## InAs (F-43m) with Sn replacing 3.12% of the As atoms (5.6×10²⁰ cm⁻³), periodic array of neutral dopants, at the undoped r2SCAN+rVV10 lattice, no spin-orbit coupling
LAK on r2SCAN geometries results
remark: not checked against measurements
rms hole–defect scattering matrix element of the dopant multiplied by supercell volume Ω, for q = 0.52 Å⁻¹ at 0.24 eV from the valence band maximum: 180 eV Å³

## crystalline BP (F-43m) containing 6.25 C_P impurities per hundred P sites (2.7×10²¹ cm⁻³), periodic array of neutral dopants, at the undoped r2SCAN lattice, no spin-orbit coupling
HSE06 on r2SCAN geometries results
remark: not checked against measurements
rms hole–defect scattering matrix element of the dopant multiplied by supercell volume Ω, for q = 0.98 Å⁻¹ at 0.48 eV from the valence band maximum: 3 eV Å³

## GaN (P63mc) with Sn on 1.39% of the N sites (6.1×10²⁰ cm⁻³), periodic array of neutral dopants, at the undoped r2SCAN lattice, no spin-orbit coupling
LAK on r2SCAN geometries results
remark: not checked against measurements
rms hole–defect scattering matrix element of the dopant multiplied by supercell volume Ω, for q = 0.40 Å⁻¹ at 0.08 eV from the valence band maximum: 65 eV Å³

## crystalline GaP (F-43m) containing 6.25 Ge_P impurities per hundred P sites (1.5×10²¹ cm⁻³), periodic array of neutral dopants, at the undoped r2SCAN lattice, no spin-orbit coupling
TASK on r2SCAN geometries results
remark: not checked against measurements
rms hole–defect scattering matrix element of the dopant multiplied by supercell volume Ω, for q = 0.81 Å⁻¹ at 0.29 eV from the valence band maximum: 160 eV Å³

## Si3Ge (P-4m2) with Ga on 0.521% of the Si sites (1.9×10²⁰ cm⁻³), ordered alloy, periodic array of neutral dopants, site beside 2 Si and 2 Ge, at the undoped r2SCAN lattice, site symmetry mm2, no spin-orbit coupling
LAK on r2SCAN geometries results
remark: not checked against measurements; another form is close in energy, and other methods may prefer it
rms hole–defect scattering matrix element of the dopant multiplied by supercell volume Ω, for q = 0.40 Å⁻¹ at 0.08 eV from the valence band maximum: 270 eV Å³

## 3C-SiC (F-43m) with Tl on 1.56% of the C sites (7.6×10²⁰ cm⁻³), periodic array of neutral dopants, at the undoped r2SCAN lattice, no spin-orbit coupling
LAK on r2SCAN geometries results
remark: not checked against measurements
rms hole–defect scattering matrix element of the dopant multiplied by supercell volume Ω, for q = 0.62 Å⁻¹ at 0.14 eV from the valence band maximum: 24 eV Å³

## ZnSe (F-43m) with Li on 6.25% of the Zn sites (1.4×10²¹ cm⁻³), periodic array of neutral dopants, at the undoped r2SCAN lattice, no spin-orbit coupling
HSE06 on r2SCAN geometries results
remark: not checked against measurements
rms hole–defect scattering matrix element of the dopant multiplied by supercell volume Ω, for q = 0.78 Å⁻¹ at 0.21 eV from the valence band maximum: 30 eV Å³

## BP (F-43m) with Si replacing 1.56% of the P atoms (6.7×10²⁰ cm⁻³), periodic array of neutral dopants, at the undoped r2SCAN lattice, no spin-orbit coupling
LAK on r2SCAN geometries results
remark: not checked against measurements
rms hole–defect scattering matrix element of the dopant multiplied by supercell volume Ω, for q = 0.60 Å⁻¹ at 0.33 eV from the valence band maximum: 30 eV Å³